* beta-pentalithium aluminate, point defect Va(Al)⁰: DFT (r2SCAN) change in net spin moment caused by a single vacancy 3 Bohr magnetons
* zirconium pyroarsenate in P2₁, #4, point defect Va(O)⁰: DFT (r2SCAN) change in net spin moment caused by a single vacancy 0.00 Bohr magnetons
* Cu₂GaAlSe₄ in I4̄, #82, point defect Va(Se)⁰: r2SCAN+rVV10 change in net spin moment caused by a single vacancy 0.00 Bohr magnetons
* PbMn₂O₆ in P3̄1m, #162, point defect Va(O)⁰: r2SCAN+U change in net spin moment caused by a single vacancy 0.00 Bohr magnetons
* rhombohedral lanthanum tungsten nitride, point defect Va(N)⁰: DFT (r2SCAN) change in net spin moment caused by a single vacancy 0.00 Bohr magnetons
* double perovskite strontium aluminum niobate, point defect Va(O)⁰: DFT (r2SCAN) change in net spin moment caused by a single vacancy 0.00 Bohr magnetons
* scheelite-type silver pertechnetate, point defect Va(Ag)⁰: DFT (r2SCAN) change in net spin moment caused by a single vacancy 0.96 Bohr magnetons
* KCuMn₂O₆ in P3̄1m, #162, point defect Va(O)⁰: r2SCAN+U change in net spin moment caused by a single vacancy 2 Bohr magnetons